{"formula": "adsorbate-free RuAl(110)", "case": "ordered monolayer of the alcohol C8H18O (R-OH → RO* + ½ H2, R = octyl), 2-molecule cell, 3.19 molecules/nm²", "xc": "BEEF-vdW on rev-vdW-DF2 geometries", "remark": "this kind of calculation missed its lab check; r2SCAN+rVV10's magnetism here may be an artefact; such changes were mostly too negative", "change in work function on coating [eV]": -1.46}
{"formula": "adsorbate-free MgO(100)", "case": "ordered monolayer of the alcohol C10H5F17O (R-OH → RO* + H*, R = 1H,1H,2H,2H-perfluorodecyl, H* on a surface anion), 1-molecule cell, 2.84 molecules/nm²", "xc": "rev-vdW-DF2", "remark": "this kind of calculation missed its lab check; such changes were mostly too negative; protons moved, so the layer isn't quite the equation's product", "change in work function on coating (the step in the vacuum level, with no band bending) [eV]": 0.10}